Simulation summary

PBEsol+D3(BJ) predicts that LuAuGe (P63mc) (+1.5% uniaxial strain along [11-20]) has an energy relative to the unstrained cell of 1.634 meV/atom and a uniaxial stress, positive in tension of 1.980 GPa.
MACE-MPA-0 (machine-learned potential) predicts that CdZn3O4 (Cm, monoclinic) (+2% biaxial strain parallel to (100)) has an energy relative to the unstrained cell of 5.391 meV/atom and a mean in-plane stress, positive in tension of 3.157 GPa.
PBE+D3(BJ) predicts that beta-gallium(II) selenide (-0.75% biaxial strain parallel to (0001)) has an energy relative to the unstrained cell of 1.166 meV/atom and a mean in-plane stress, positive in tension of -0.864 GPa.
SevenNet-l3i5 (machine-learned potential) predicts that Co3Cu3Sn2 (Amm2) (-1.5% biaxial strain in the (001) plane) has an energy relative to the unstrained cell of 3.259 meV/atom and a mean in-plane stress, positive in tension of -2.546 GPa.
DFT-r2SCAN gives FeNi2Ge (P4/mmm, tetragonal) (+1% biaxial strain parallel to (001)) (remark: not the ground state; doubtful) an energy relative to the unstrained cell of 1.628 meV/atom and a mean in-plane stress, positive in tension of 2.264 GPa.
vdW-DF2 predicts that CaSrO4 (I422, tetragonal) (uniaxially strained by +3% along [001], zero transverse strain) has an energy relative to the unstrained cell of 8.208 meV/atom and a uniaxial stress, positive in tension of 6.312 GPa.
PET-MAD-S 1.6 (machine-learned potential) predicts that VW2CN2 (Cm, monoclinic) (+3% biaxial strain parallel to (010)) has an energy relative to the unstrained cell of 35.05 meV/atom and a mean in-plane stress, positive in tension of 19.04 GPa.
GFN1-xTB (tight binding) gives InAlP2 (P-4m2) (-1.5% biaxial strain in the (001) plane) an energy relative to the unstrained cell of 2.971 meV/atom and a mean in-plane stress, positive in tension of -1.346 GPa.
SevenNet-l3i5 (machine-learned potential) predicts that gamma′-Fe4C (Pm-3m, cubic) (uniaxial strain ∥ [111]: +3%) has an energy relative to the unstrained cell of 4.327 meV/atom and a uniaxial stress, positive in tension of 4.512 GPa.
PBE+D3(BJ) predicts that V2Mo2O11 (R-3m, rhombohedral) (uniaxial strain ∥ [0001]: -1.5%) has an energy relative to the unstrained cell of 0.387 meV/atom and a uniaxial stress, positive in tension of -0.621 GPa.
DFT (LDA) predicts that zinc germanium dinitride (ZnGeN2) (R3m, rhombohedral) (+0.8% biaxial strain parallel to (0001)) has an energy relative to the unstrained cell of 1.612 meV/atom and a mean in-plane stress, positive in tension of 3.026 GPa.
rev-vdW-DF2 predicts that Pb4SnSe4Te (R3m, rhombohedral) (-1.5% biaxial strain parallel to (0001)) has an energy relative to the unstrained cell of 2.987 meV/atom and a mean in-plane stress, positive in tension of -1.061 GPa.
EAM (force field) gives Fe2CoPt (Cmcm) (+1.5% shear strain between [010] and [100]) an energy relative to the unstrained cell of 1.048 meV/atom and a shear stress of 1.933 GPa.
DFT-r2SCAN gives InGaTeSe (Ima2, orthorhombic) (uniaxially strained by +2% along [100], zero transverse strain) an energy relative to the unstrained cell of 2.461 meV/atom and a uniaxial stress, positive in tension of 1.369 GPa.
DFT-PBE gives a nanosheet of molybdenum dioxydibromide (MoO2Br2) (in-plane strain: +0.5%, biaxial) an energy relative to the unstrained cell of 0.150 meV/atom and a mean in-plane stress, positive in tension of 0.263 N/m.
SevenNet-0 (machine-learned potential) gives HfZr2Nb2O10 (R-3m) (+2% biaxial strain in the (0001) plane) an energy relative to the unstrained cell of 6.384 meV/atom and a mean in-plane stress, positive in tension of 4.608 GPa.
MACE-MPA-0 (machine-learned potential) gives rhombohedral BiAlO3 (-1% biaxial strain parallel to (0001)) an energy relative to the unstrained cell of 2.742 meV/atom and a mean in-plane stress, positive in tension of -3.864 GPa.
DFT-PBEsol predicts that CdZn2O3 (I-4m2, tetragonal) (+0.75% biaxial strain parallel to (001)) has an energy relative to the unstrained cell of 0.307 meV/atom and a mean in-plane stress, positive in tension of 0.544 GPa.
SevenNet-0 (machine-learned potential) predicts that InGa3O6 (Cm, monoclinic) (uniaxial strain ∥ [010]: +2.25%) has an energy relative to the unstrained cell of 3.601 meV/atom and a uniaxial stress, positive in tension of 4.274 GPa.
PET-OMat-S (machine-learned potential) gives Ge5Si3 (P3m1, trigonal) (uniaxial strain ∥ [0001]: -3.6%) an energy relative to the unstrained cell of 13.96 meV/atom and a uniaxial stress, positive in tension of -5.503 GPa.
DFT-PBEsol gives SnSi2 (I-4m2) (+0.8% biaxial strain in the (110) plane) an energy relative to the unstrained cell of 1.142 meV/atom and a mean in-plane stress, positive in tension of 0.934 GPa.
DFT-PBE predicts that CsGaS2-mC16 (+2.4% biaxial strain parallel to (001)) has an energy relative to the unstrained cell of 1.617 meV/atom and a mean in-plane stress, positive in tension of 0.431 GPa.
DFT-PBE gives hexagonal-diamond Ge (P63/mmc) (+1.2% biaxial strain in the (0001) plane) an energy relative to the unstrained cell of 3.021 meV/atom and a mean in-plane stress, positive in tension of 1.693 GPa.
DFT-PBEsol predicts that LaYSc2O6 (P-3m1, trigonal) (+5.4% shear deformation between [11-20] and [0001]) has an energy relative to the unstrained cell of 10.46 meV/atom and a shear stress of 4.417 GPa.
DFT-PBEsol gives Mg4ZrTiO8 (C2/m, monoclinic) (uniaxial strain ∥ [001]: +4.5%) an energy relative to the unstrained cell of 16.35 meV/atom and a uniaxial stress, positive in tension of 10.30 GPa.
PET-OMat-S (machine-learned potential) gives a sheet of InSe (-0.75% biaxial strain in its plane) an energy relative to the unstrained cell of 0.805 meV/atom and a mean in-plane stress, positive in tension of -0.479 N/m.
r²SCAN+D3(BJ) predicts that Zr2Se3Te (Cm, monoclinic) (+1% biaxial strain parallel to (100)) has an energy relative to the unstrained cell of 1.909 meV/atom and a mean in-plane stress, positive in tension of 1.180 GPa.
PET-OMat-S (machine-learned potential) gives Cd4S3Se (P3m1) (-1.5% biaxial strain in the (0001) plane) an energy relative to the unstrained cell of 3.271 meV/atom and a mean in-plane stress, positive in tension of -1.303 GPa.
PET-OMat-S (machine-learned potential) predicts that Ta2NbVO10 (Pm, monoclinic) (-2.4% biaxial strain parallel to (001)) has an energy relative to the unstrained cell of 12.12 meV/atom and a mean in-plane stress, positive in tension of -6.391 GPa.
MACE-MPA-0 (machine-learned potential) predicts that Zr3Nb2O10 (C2/m) (-1.6% uniaxial strain along [100]) has an energy relative to the unstrained cell of 1.216 meV/atom and a uniaxial stress, positive in tension of -2.188 GPa.
DFT-PBEsol gives IrCo3GeSi3 (R3) (+3% uniaxial strain along [11-20]) an energy relative to the unstrained cell of 7.661 meV/atom and a uniaxial stress, positive in tension of 6.887 GPa.
r²SCAN+rVV10 gives zirconium silicon telluride (ZrSiTe) (P4/nmm, tetragonal) (uniaxially strained by -3% along [110], zero transverse strain) (remark: doubtful: it relaxed to a cell whose proportions differ from the given one's by over 8%) an energy relative to the unstrained cell of 12.92 meV/atom and a uniaxial stress, positive in tension of -6.524 GPa.